Computed values

- byströmite (MgSb2O6), temperature: 300: r²SCAN phonon thermal conductivity along the c axis at room temperature from r2SCAN Boltzmann transport calculations 32.96 W/m·K
- CoBO3 (R-3c, No. 167), temperature: 300: r²SCAN phonon thermal conductivity along the c axis at room temperature from r2SCAN Boltzmann transport calculations 64.60 W/m·K
- ZrRuOsSn (F-43m, No. 216), temperature: 300: r2SCAN+rVV10 phonon thermal conductivity along the c axis at room temperature from r2SCAN Boltzmann transport calculations 19.42 W/m·K, gain in phonon thermal conductivity at room temperature on removing isotope scattering (r2SCAN with a dispersion correction) 15.6 %
- Ru2ZnGa4Ge (P42/m), temperature: 300: r²SCAN phonon thermal conductivity along the c axis at room temperature from r2SCAN Boltzmann transport calculations 3.92 W/m·K
- Tl3PbZrTe4I (P41, No. 76), temperature: 300: r2SCAN+rVV10 phonon thermal conductivity along the c axis at room temperature from r2SCAN Boltzmann transport calculations 0.45 W/m·K
- HgS (C2/c, No. 15), temperature: 300: r2SCAN+rVV10 phonon thermal conductivity along the c axis at room temperature from r2SCAN Boltzmann transport calculations 2.67 W/m·K
- MgPtO3 (R-3, No. 148), temperature: 300: r²SCAN phonon thermal conductivity along the c axis at room temperature from r2SCAN Boltzmann transport calculations 13.71 W/m·K
- YScO3 (P63cm, No. 185), temperature: 300: r²SCAN phonon thermal conductivity along the c axis at room temperature from r2SCAN Boltzmann transport calculations 11.22 W/m·K [experiment: YScO3 (cubic sesquioxide, Ia-3): thermal conductivity 4.1 W/(m K) (single crystal, undoped)]
- Ba2SbI (R-3m), temperature: 300: r2SCAN+rVV10 phonon thermal conductivity along the c axis at room temperature from r2SCAN Boltzmann transport calculations 1.24 W/m·K
- Be6GeO8 (P-42m), temperature: 300: r²SCAN phonon thermal conductivity along the c axis at room temperature from r2SCAN Boltzmann transport calculations 56.20 W/m·K
- Be2PdSe2S (P-4m2, No. 115), temperature: 300: r²SCAN phonon thermal conductivity along the c axis at room temperature from r2SCAN Boltzmann transport calculations 5.88 W/m·K
- KMgBO3 (P213, No. 198), temperature: 300: r2SCAN+rVV10 phonon thermal conductivity along the c axis at room temperature from r2SCAN Boltzmann transport calculations 2.65 W/m·K
- MgZn2Sb3 (P21/c, No. 14), temperature: 300: r²SCAN phonon thermal conductivity along the c axis at room temperature from r2SCAN Boltzmann transport calculations 1.49 W/m·K
- ilmenite-type ZnGeO3 (R-3, No. 148), temperature: 300, grain: 20: r²SCAN phonon thermal conductivity along the c axis at room temperature from r2SCAN Boltzmann transport calculations 7.29 W/m·K
- HfTiS6 (Pm, No. 6), temperature: 300: r2SCAN+rVV10 phonon thermal conductivity along the c axis at room temperature from r2SCAN Boltzmann transport calculations 1.59 W/m·K
- PbTaO3F (P21/c, No. 14), temperature: 300: r²SCAN phonon thermal conductivity along the c axis at room temperature from r2SCAN Boltzmann transport calculations 0.92 W/m·K